Computed values

crystal	space group	system	method	result
orthorhombic SrAg2InAl	Imm2	-	DFT-r2SCAN	average volume of strontium atoms by Bader partitioning 20.5 Å3; average volume of silver atoms by Bader partitioning 27.4 Å3; average volume of indium atoms by Bader partitioning 27.9 Å3; average volume of aluminum atoms by Bader partitioning 16.4 Å3
NaOsCl6	P42/m	189Os Mössbauer spectrum	r2SCAN+rVV10	isomer shift δ at the Os site referred to the iridium-189 source 0.12 mm/s
monoclinic K2ZrSe2S	C2/c	-	r2SCAN+rVV10	S 3p-band center vs. VBM (occupied states) -1.54 eV
monoclinic ordered Zr0.5Ti0.5Sb	P2_1	-	DFT-r2SCAN	lightness (L*) 74; a* 2; CIELAB yellow-blue coordinate b* 2; C* (CIELAB color) 3
cubic (NH4)2NaGaF6	Fm-3m	-	DFT-r2SCAN	average volume of sodium atoms by Bader partitioning 8.5 Å3; average volume of gallium atoms by Bader partitioning 6.3 Å3; average volume of nitrogen atoms by Bader partitioning 14.6 Å3; average volume of hydrogen atoms by Bader partitioning 2.2 Å3; average volume of fluorine atoms by Bader partitioning 15.0 Å3
tetragonal Ta5Mn4P4	I4/m	-	DFT-r2SCAN	theoretical electronic band gap E_g with SOC included 0.00 eV
monoclinic Ba4Sr2La2Co4O15	Cc	-	r2SCAN+U	number of electrons in occupied 3d states per Co atom 6.9; Co 3d-band center vs. VBM (occupied states) -4.35 eV; number of electrons in occupied 2p states per O atom 5.1; O 2p-band center vs. VBM (occupied states) -2.08 eV
tetragonal SrMnSi4O10	P4/ncc	-	r2SCAN+U	total magnetic moment per atom 0.00 μB per atom
tetragonal Ca2Ag5Zn2Al	P4/mbm	-	DFT-r2SCAN	average QTAIM charge of Ca 1.39 e; average QTAIM charge of Ag -0.70 e; average QTAIM charge of Zn -0.07 e; average QTAIM charge of Al 0.88 e
orthorhombic Mn2OF3	Pnma	-	r2SCAN+U	ΔH_f -2.62 eV atom⁻¹
ScMgPt2Ga2	P-3m1	-	DFT-r2SCAN	shear elastic modulus 44.4 GPa; Young's modulus E 119 GPa; Poisson's ratio 0.34; density 9.94 g cm⁻³; bulk modulus of elasticity 112 GPa; elastic anisotropy (universal index) 0.62
Ba4SrHf5O15	R-3m	-	DFT-r2SCAN	energy separation between the two highest valence bands 0.00 eV
Ca2MgZnBi4	I-4m2	-	r2SCAN+rVV10	spectral position of the reflectivity minimum 720 nm; reflectivity at the dip 32 %
hexagonal Rb3V2Br9	P6_3/mmc	-	r2SCAN+U+rVV10	nearest-neighbour V–Br distance 2.46 Å; nearest-neighbour Rb–Br distance 3.63 Å
rhombohedral FrBi(SO4)2	R-3	-	r2SCAN shifted to the HSE06 gap	optical absorption edge at 1 μm⁻¹ (direct transitions only) 5.96 eV; theoretical absorption onset relative to the band gap 0.04 eV; optical absorption edge at 10 μm⁻¹ (direct transitions only) 6.09 eV; α at 589 nm (direct transitions only) 0.00 per μm; photovoltaic efficiency limit of a 0.5 μm film from direct optical transitions 0.0 %
tetragonal Cs5AtCl4	I4/m	-	r2SCAN+rVV10	volume 45.3 Å³ per atom